Simulation summary

- orthorhombic Zn4Cu3Pt (#51), Ga_{Zn} center (site 2 of 2), 1/16 substitution: AM05 (remark: doubtful: it includes the strain energy of another functional's geometry) substitution energy -0.10 eV